EAM (force field) run on Co2NiPt3Cu6 (C2/m) finished: Hill-averaged shear modulus GH = 48.69 GPa, E_VRH = 132.3 GPa, highest Γ-point phonon frequency of the simulation cell = 283.1 cm⁻¹, formation energy referenced to the R-3m phases of CoPtCu₂ and NiPtCu₂ = 0.114 meV per atom, polycrystalline Poisson's ratio ν (Hill average) = 0.359, vL (polycrystal) = 4.119 km s⁻¹
PET-MAD-S 1.6 (machine-learned potential) run on tetragonal BrFr₂I₄P (I4mm) finished: Hill-averaged shear modulus GH = 5.63 GPa, E_VRH = 14.48 GPa, elastic stiffness c11 = 16.95 GPa, elastic stiffness c12 = 6.72 GPa, elastic stiffness c13 = 9.30 GPa, elastic stiffness c33 = 16.54 GPa
MACE-MPA-0 (machine-learned potential) run on orthorhombic Co₅Nb₂Ni (Cmmm) finished: Hill-averaged shear modulus GH = 95.91 GPa, E_VRH = 249.7 GPa, highest Γ-point phonon frequency of the simulation cell = 231.9 cm⁻¹, formation energy referenced to the I4/mmm phases of NbCo₃ and NbNi₃ = 6.848 meV per atom, polycrystalline Poisson's ratio ν (Hill average) = 0.302, vL (polycrystal) = 6.119 km s⁻¹
PBEsol run on monoclinic BaSnSrTe₃ (C2/m) finished: Hill-averaged shear modulus GH = 19.00 GPa, E_VRH = 48.31 GPa, highest Γ-point phonon frequency of the simulation cell = 140.3 cm⁻¹, formation energy referenced to the P-3m1 phases of Ba₂SnTe₃ and Sr₂SnTe₃ = 3.039 meV per atom, polycrystalline Poisson's ratio ν (Hill average) = 0.272, vL (polycrystal) = 3.319 km s⁻¹